DFT results

We ran r2SCAN+rVV10 on Ca2SnO4 (101) on a ZrSe3 (001) substrate and found that its work of separation is 0.36 J/m2, its shortest film–substrate distance is 2.95 Å and its interface dipole barrier is 0.03 eV.
When bilayer GeTe is calculated with r2SCAN+rVV10, the work of separation is 0.318 J/m2, the shear stiffness is 71.8 GPa/nm and the vertical separation Δz from the lower layer's top atom to the upper layer's bottom atom is 2.427 Å.
When the a-ScYO3/GaN insulator-semiconductor interface is calculated with r2SCAN with hybrid band edges (remark: a learned potential made the glass; this method failed a lab check: barrier for electrons), the conduction-band offset ΔEc (ScYO3 relative to GaN) is 1.488 eV.
We ran r²SCAN on W_Ti substitutional defect at the C54 TiSi2(111)/Si(001) interface (0.56 x 10^14 cm^-2) (remark: an idealized interface; this method failed its lab check) and found that its ΔE_seg from C54-TiSi2 is -0.03 eV and its Schottky barrier height change for electrons relative to the clean interface is -0.01 eV.